Crystal & Space group & System & Method & Result \\
\hline
CdZn3S2Te2 & Amm2 & Imm2 order & DFT (PBEsol) & density 5.266 g/cm³; mean distance to the nearest neighbour 2.455 Å; lattice constant a 4.099 Å; lattice constant b 8.314 Å; lattice constant c 11.62 Å \\
orthorhombic ZrW3Si2Ge2 & Pmm2 & at the lattice parameters of ZrTi3Si2Ge2 & optB88-vdW & theoretical band gap 0.00 eV \\
Al2PCl & R-3m & - & PET-OMAD-S (machine-learned potential) & lowest optical phonon at the zone centre (negative if imaginary) 83.99 cm⁻¹ \\
orthorhombic scandium tantalate & Pnc2 & -0.8% strain applied along the [001] axis & DFT (PBEsol) & volume 11.5 Å³/atom \\
monoclinic ZrPdSe4 & P2/m & - & rev-vdW-DF2 & mean distance from the Se site to its 3 nearest neighbours 2.634 Å \\
monoclinic Ba5V3Cr2O15 & Cm & - & PBE+U & net moment 0.28 μB/atom \\
3R-niobium diselenide & - & -4.5% biaxial strain parallel to (0001), zero out-of-plane strain & optB88-vdW & density of states within about 0.2 eV of the Fermi level 0.878 states/eV per atom; mean Fermi velocity 2.530 10⁵ m/s; energy relative to the unstrained cell 56.25 meV/atom; mean in-plane stress, positive in tension -9.551 GPa \\
tetragonal RuCoNi & I4mm & at the lattice parameters of FeCoNi & DFT (PBEsol) & mean Fermi velocity 3.000 10⁵ m/s; spin polarisation near the Fermi level 1.19 % \\